Calculated properties

At the r2SCANh level, TlLa12Ag3Ge4S28 (P3) shows a calculated density of 4.97 g/cc and an energy relative to competing phases of 36 meV per atom.
At the r²SCAN level, cubic Nb₇Ti (Im3̄m, cubic) shows a calculated density of 8.10 g/cc, an energy relative to competing phases of 17 meV per atom, a cohesive energy of the solid of 6.20 eV per atom and an electronic density of states at the Fermi level N(E_F) of 1.41 per eV per atom.
At the r²SCAN level, orthorhombic GaCoMn₂ (Imm2, orthorhombic) shows a calculated density of 7.56 g/cc, an energy relative to competing phases of 40 meV per atom, a cohesive energy of the solid of 3.74 eV per atom and an electronic density of states at the Fermi level N(E_F) of 0.29 per eV per atom.
At the r²SCAN level, cubic Mg₂BiO₄ (Fd3̄m, cubic) shows a calculated density of 6.19 g/cc, an energy relative to competing phases of 59 meV per atom, a cohesive energy of the solid of 4.55 eV per atom and an electronic density of states at the Fermi level N(E_F) of 0.05 per eV per atom.
Measurements on Mn3(PO4)2 (phase not stated) find a density of 3.798 g/cm³ (X-ray cell). At the r2SCAN+U level, monoclinic trimanganese bis(orthophosphate) (P2₁/c, monoclinic) shows a calculated density of 3.75 g/cc and an energy relative to competing phases of -24 meV per atom.
According to r²SCAN, cubic BiCa₆O₈ (Fm3̄m, cubic) has a calculated density of 4.29 g/cc, an energy relative to competing phases of 51 meV per atom, a cohesive energy of the solid of 5.27 eV per atom and an electronic density of states at the Fermi level N(E_F) of 0.21 per eV per atom.
At the r2SCAN+rVV10 level, rhombohedral InAsTe₂ (R3m, rhombohedral) shows a calculated density of 6.38 g/cc, an energy relative to competing phases of 210 meV per atom, a cohesive energy of the solid of 2.73 eV per atom and an electronic density of states at the Fermi level N(E_F) of 0.16 per eV per atom.
At the r²SCAN level, Y3Au4Ga4 (Immm) shows a calculated density of 9.91 g/cc, an energy relative to competing phases of 31 meV per atom, a cohesive energy of the solid of 4.17 eV per atom and an electronic density of states at the Fermi level N(E_F) of 0.39 per eV per atom.
Experimentally, SrSiO3 (hexagonal SrSiO3) has a density of 3.65 g/cm³ (single crystal). According to r²SCAN, SrSiO3 (P-1) has a calculated density of 3.84 g/cc, an energy relative to competing phases of 16 meV per atom and a cohesive energy of the solid of 6.25 eV per atom.
At the r²SCAN level, orthorhombic In₂Ca₂O₅ (Pnma, orthorhombic) shows a calculated density of 5.07 g/cc, an energy relative to competing phases of 70 meV per atom and a cohesive energy of the solid of 4.98 eV per atom.
Experimentally, Ti3AlC2 (P63/mmc) has a density of 4.21 g/cm³. At the r²SCAN level, Ti3AlC2 (P63/mmc) (no spin) shows a calculated density of 4.25 g/cc, a cohesive energy of the solid of 6.36 eV per atom and an electronic density of states at the Fermi level N(E_F) of 0.279 per eV per atom.
According to r²SCAN, orthorhombic Al₉Co₂Y₃ (Immm, orthorhombic) has a calculated density of 4.18 g/cc, an energy relative to competing phases of 83 meV per atom, a cohesive energy of the solid of 4.34 eV per atom and an electronic density of states at the Fermi level N(E_F) of 0.24 per eV per atom.
According to r²SCAN, orthorhombic Ru₂RaGe₂ (Fddd, orthorhombic) has a calculated density of 8.58 g/cc, an energy relative to competing phases of -108 meV per atom, a cohesive energy of the solid of 4.82 eV per atom and an electronic density of states at the Fermi level N(E_F) of 0.27 per eV per atom.
Measurements on Sn3AgK3Se8 (P4/nbm) find a density of 4.592 g/cm³ (tetragonal, single crystal, calculated from X-ray cell). At the r²SCAN level, tetragonal Sn₃AgK₃Se₈ (P4/nbm, tetragonal) shows a calculated density of 4.41 g/cc, an energy relative to competing phases of 1 meV per atom and a cohesive energy of the solid of 3.15 eV per atom.
According to r2SCAN+rVV10, monoclinic Al₂Ca₆O (C2/m, monoclinic) has a calculated density of 2.17 g/cc, an energy relative to competing phases of 51 meV per atom, a cohesive energy of the solid of 3.45 eV per atom and an electronic density of states at the Fermi level N(E_F) of 0.36 per eV per atom.
According to GGA-PBEsol, tetragonal Mo₂NbO₆ (P4₂/mnm, tetragonal) has a calculated density of 6.28 g/cc, an energy relative to competing phases of 68 meV per atom and an electronic density of states at the Fermi level N(E_F) of 0.36 per eV per atom.